Calculated properties

Mg2ZnCdS4 in I-4 | DFT-PBEsol | average high-frequency dielectric constant 5.010 | long-wavelength index of refraction (isotropic average) 2.238 | birefringence (ne − no) 0.013
Cd2Pb2S3Te in No. 8 | SCAN (remark: doubtful: the k-points may have missed a band edge, or a crossing of bands) | theoretical E_gap 0.84 eV
Ti2Mg3 in No. 166 | TM | heat of formation 0.06 eV per atom
CaSrBa2Se4 in No. 10 | DFT-r2SCAN (remark: doubtful) | average electron effective mass 0.41 mₑ
GaIn3As3Sb in No. 6, uniaxial strain ∥ [001]: -0.75% | DFT-HSE06 | elastic strain energy 0.416 meV per atom | uniaxial stress (tension positive) -0.608 GPa
Ag2Ni3Y in No. 191 | MACE-MPA-0 (machine-learned potential) | arithmetic mean of the Voigt and Reuss shear moduli 53.21 GPa | polycrystalline Young's modulus (Hill) 139.4 GPa | elastic constant C11 208.2 GPa | elastic constant C12 95.48 GPa | elastic constant C13 68.04 GPa | elastic constant C33 223.9 GPa
Pt5IrGe2Si in Amm2 | DFT-HSE06 | theoretical E_gap 0.00 eV
Ru2Al3 in P-3m1 | SCAN | mean atomic volume 15.1 Å³ per atom
Cu2PtNiSr4P4 in No. 44 | MACE-MPA-0 (machine-learned potential) | mean atomic volume 21.1 Å³ per atom
GaB3AsBi3 in No. 8 | DFT (LDA) | density of states N(E) averaged over approximately EF ± 0.4 eV 0.051 states/eV per atom
IrCo2Si3 in No. 123, with the lattice vectors of Ru2IrSi3 | DFT-PBEsol | density of states N(E) averaged over approximately EF ± 0.2 eV 0.817 states/eV per atom | DOS spin polarization near EF -21.76 % | maximum local spin moment 0.136 μ_B
Al8AgTi2 in No. 123 | WC | density of states N(E) averaged over approximately EF ± 0.4 eV 0.420 states/eV per atom